According to SevenNet-l3i5 (machine-learned potential), Lu2Mg3N3O3Sc (space group C2/m, monoclinic) has a S-wave velocity of the polycrystalline material of 4.095 km/s and an elastic-constant Debye temperature TD of 596.4 K.